Formula, Case, Method, Remark, QCC C_Q for Zn-67 [MHz]
"InGaZnO4 (amorphous, quench rate = 3 K/ps)", "Zn atom (bonded to 4 O; 3.48 Å from the defect) at interstitial H (charge -1; as a hydroxyl; nearest metals Zn at 2.3 Å, Ga at 2.3 Å, In at 2.5 Å, Ga at 2.8 Å and In at 2.8 Å)", LAK on r²SCAN geometries, "such values missed their lab check; a learned potential made the glass; it may ionize in a larger cell; metals trap two of the electrons, and in HSE06 such forms are almost never as stable as charge +1", 5.9